First-principles data

Q: What does PBEsol give for LuYAsSb (R3m, No. 160)?
A: The lowest optical phonon frequency at Γ (imaginary shown as negative) is 107.4 cm⁻¹.

Q: What does GAM give for Ba2LaCoO6 (Fm-3m)?
A: The magnetic moment is 0.20 μB/atom.

Task: estimate the PBEsol+D3(BJ) result for CeIn2 (Cmmm).
Answer: magnetic moment 0.00 μB/atom

Q: What does PET-OMat-S (machine-learned potential) give for Ta2Ir3Co3 (P-6m2)?
A: The bulk modulus is 262 GPa.

Task: estimate the HSE06 result for In2SnGeGa2S6 (Amm2, No. 38).
Answer: formation energy from the elements -0.31 eV atom⁻¹

Task: estimate the r2SCAN+SOC result for Ag3Pd3InSb (Imm2, No. 44) (ε_biax = +1.2% in the (010) plane).
Answer: near-Fermi-level density of states (DOS, window half-width ≈ 0.2 eV) 0.357 states/eV per atom

Task: estimate the PBEsol result for Ti2W2Co2NiPt (Cmmm, No. 65) (ε_biax = -0.5% in the (001) plane).
Answer: near-Fermi-level density of states (DOS, window half-width ≈ 0.2 eV) 0.937 states/eV per atom, E(ε) − E(0) 0.629 meV/atom and ⟨σ_∥⟩ (tension positive) -1.401 GPa

Q: What does PET-OMAD-S (machine-learned potential) give for V3SnC (Cmcm)?
A: The formation energy from the elements is -0.35 eV atom⁻¹.

Task: estimate the MACE-MPA-0 (machine-learned potential) result for CdAg3 (Pm-3m, No. 221).
Answer: v_L (polycrystal) 3.267 km s⁻¹, transverse acoustic velocity v_T in polycrystalline form 1.524 km s⁻¹ and elastic-constant Debye temperature T_D 192.5 K

Q: What does r2SCAN give for Ga2SbAs (Pmn21, No. 31)?
A: The total energy with respect to the P3m1-ordered phase is -10.42 meV/atom.

Task: estimate the PBEsol result for TiCu2Al (Fm-3m, No. 225) (in the unit cell of TiIr2Al).
Answer: mean nearest-neighbour (NN) spacing 2.636 Å and mean Cu-site bond distance (CN = 8) 2.636 Å

Q: What does r2SCAN give for CsTaN2O8 (C2/m, No. 12)?
A: The median of the optical transition energies is 8.224 eV.